According to r2SCAN, hexagonal CrSr$_3$N$_3$ in P6$_3$/m, No. 176 has a density of 4.33 g/cm³, an energy above competing phases of -44 meV/atom, a cohesive energy of 4.30 eV/atom and a states at Fermi level of 0.12 per eV per atom.